DFT results

amorphous InGaZnO4 of low density (5.24 g/cm³), Zn atom (bonded to 4 O; 3.96 Å from the defect) at an O vacancy holding one H (charge +1; as H on metal; the missing O was bonded to 2 Ga and 1 Zn; nearest metals Ga at 1.7 Å, Ga at 1.8 Å, Zn at 3.4 Å, Ga at 3.9 Å and In at 3.9 Å) by r2SCAN meta-GGA (remark: such values missed their lab check; a learned potential made the glass) => quadrupole coupling C_Q of ⁶⁷Zn 27.5 MHz, field-gradient asymmetry η 0.76